Calculated properties

(20-1) monoclinic NiCo4 surface (P21/m)
functional: DFT-r2SCAN
E_surf: 2.4 J/m^2

(10-1) monoclinic VTiAs2 surface (P21/m)
functional: DFT-PBEsol
E_surf: 1.5 J/m^2

(101) tetragonal Mn2Ti4Sc surface (I4/mmm)
functional: DFT-PBEsol
E_surf: 1.9 J/m^2

(121) tetragonal CdSrCs2I6 surface (I4/m)
functional: r2SCAN+rVV10
E_surf: 0.3 J/m^2

(101) L10 PdNi surface
functional: DFT-r2SCAN
E_surf: 1.5 J/m^2

(118) tetragonal Al3Li2AsS4 surface (I-4m2)
functional: DFT-r2SCAN
E_surf: 0.8 J/m^2

(001) orthorhombic Mn2VC surface (Pnma)
functional: DFT-r2SCAN
E_surf: 2.5 J/m^2

(100) orthorhombic Cs2SiSb2 surface (Ibam)
functional: DFT-r2SCAN
E_surf: 0.1 J/m^2